First-principles data

isolated Sb atom adsorbed at the B-type ledge of Ir(111) (triangular microfacet geometry) by transition-state theory on RPBE with r2SCAN+rVV10's prefactor (remark: the same calculation in r2SCAN+rVV10 missed its lab check on barriers) -> hop frequency per pathway along the bottom of the step at 25 °C 180 s⁻¹, hop frequency per pathway along the bottom of the step at 100 °C 17000 s⁻¹, hop frequency per pathway along the bottom of the step at 250 °C 3.3e+06 s⁻¹, hop frequency per pathway along the bottom of the step at 400 °C 5.9e+07 s⁻¹